Calculated properties

Crystal  Space group  System  Theory  Remark  Density of states within about 0.4 eV of the Fermi level [states/eV per atom]
SnSi3C  Cm, #8  V_Si[0] (site 4 of 6), 30-atom cell  HSE06 hybrid DFT  doubtful: the cells may differ in a second way, such as a distortion that only some of them made, so their differences needn't come from the stated change  0.095
C54-TiSi2  -  -  GGA-PBEsol  -  0.367